compound; space group; functional; spin-splitting energy ΔE (VB) [meV]; coefficient α of the SOC-induced valence-band spin splitting [eV Å]; conduction-band spin splitting Δ_c [meV]; spin-splitting parameter α of the conduction band [eV Å]
K₂LaAtO₆; Fm3̄m; r2SCAN + SOC; 0.00; 0.00; 0.00; 0.00